At the r2SCAN+rVV10//rev-vdW-DF2 level, CHCCHCO(ads) → CCCHCO(ads) + H(ads) on the Ru(10-11) surface (remark: the same calculation in rev-vdW-DF2 missed its lab check) shows an E_TS − E_IS, with the adsorbed reactant as initial state of 1.02 eV and an apparent activation energy relative to the gas-phase reactant of -4.77 eV.

At the r2SCAN+rVV10//rev-vdW-DF2 level, the reaction Mo(N(CH3)2)2* → Mo(CH3NCH2)(N(CH3)2)* + H* on Mo(111) (remark: the same calculation in rev-vdW-DF2 missed its lab check) shows an E_TS − E_IS, with the adsorbed reactant as initial state of 0.49 eV.

According to RPBE//rev-vdW-DF2, SiHCl(ads) → SiCl(ads) + H(ads) on the Rh(111) surface (remark: the saddle is mainly another motion than the bond's breaking) has an E_TS − E_IS, with the adsorbed reactant as initial state of 0.03 eV.